First-principles data

Compound & Space group & Method & Result \\
\hline
RbAcMgSe$_3$ & P2$_1$/m, #11 & r2SCAN+rVV10 & d$_{NN}$(Mg–Se) 2.51 Å; d$_{NN}$(Ac–Se) 3.07 Å; d$_{NN}$(Rb–Se) 3.49 Å \\
ScHf2P3 & Pnma & r²SCAN & d$_{NN}$(Hf–P) 2.61 Å; d$_{NN}$(Sc–P) 2.62 Å \\
CrPd$_{12}$Ag$_3$ & P4/mmm, #123 & r²SCAN & d$_{NN}$(Cr–Pd) 2.73 Å; Pd–Pd nearest-neighbor distance 2.73 Å; d$_{NN}$(Pd–Ag) 2.78 Å \\
Ba$_2$Pt$_4$CuSn$_3$ & P-4m2, #115 & r²SCAN & d$_{NN}$(Pt–Cu) 2.68 Å; d$_{NN}$(Pt–Sn) 2.68 Å; d$_{NN}$(Ba–Cu) 3.51 Å \\
Rb$_2$AcNpTe$_4$ & P2/m, #10 & r2SCAN+rVV10 & d$_{NN}$(Np–Te) 3.20 Å; d$_{NN}$(Ac–Te) 3.32 Å; d$_{NN}$(Rb–Te) 3.61 Å \\
W$_2$NiRu & P4/mmm, #123 & r²SCAN & d$_{NN}$(Ni–Ru) 2.70 Å; W–W nearest-neighbor distance 2.70 Å \\
Rb$_3$Tm$_2$PuS$_6$ & C2/m, #12 & r2SCAN+rVV10 & d$_{NN}$(Tm–S) 2.72 Å; d$_{NN}$(Pu–S) 2.80 Å; d$_{NN}$(Rb–S) 3.26 Å \\
Ca$_2$YWO$_6$ & P2$_1$/c, #14 & r2SCAN+U & d$_{NN}$(W–O) 1.92 Å; d$_{NN}$(Y–O) 2.22 Å; d$_{NN}$(Ca–O) 2.31 Å \\
YFe$_{10}$Si$_2$ & Immm, #71 & r²SCAN & Fe–Fe nearest-neighbor distance 2.37 Å; d$_{NN}$(Fe–Si) 2.41 Å; d$_{NN}$(Y–Fe) 2.98 Å \\
KLiSnS$_2$ & C2/m, #12 & r2SCAN+rVV10 & d$_{NN}$(Li–S) 2.36 Å; d$_{NN}$(Sn–S) 2.51 Å; d$_{NN}$(K–S) 3.13 Å \\
LiPdCd$_2$ & Fm-3m, #225 & r²SCAN & d$_{NN}$(Li–Cd) 2.81 Å; d$_{NN}$(Pd–Cd) 2.81 Å \\
CrUMoO6 & P-31c & r2SCAN+U & d$_{NN}$(Cr–O) 1.99 Å; d$_{NN}$(U–O) 2.09 Å; d$_{NN}$(Mo–O) 2.14 Å \\
Zr$_4$Mn$_2$In$_5$ & P2/m, #10 & r²SCAN & Mn–Mn nearest-neighbor distance 2.57 Å; d$_{NN}$(Zr–Mn) 2.76 Å; d$_{NN}$(Mn–In) 2.83 Å; In–In nearest-neighbor distance 3.00 Å \\
BaSrAgGe & F-43m & r²SCAN & d$_{NN}$(Ba–Ag) 3.43 Å; d$_{NN}$(Sr–Ag) 3.43 Å; d$_{NN}$(Sr–Ge) 3.43 Å \\
Ca$_3$Au$_8$Sb$_3$ & C2/m, #12 & r²SCAN & d$_{NN}$(Au–Sb) 2.65 Å; Au–Au nearest-neighbor distance 2.73 Å; d$_{NN}$(Ca–Au) 3.15 Å \\
C15 ThMg$_2$ & - & r²SCAN & Mg–Mg nearest-neighbor distance 3.03 Å; d$_{NN}$(Th–Mg) 3.55 Å \\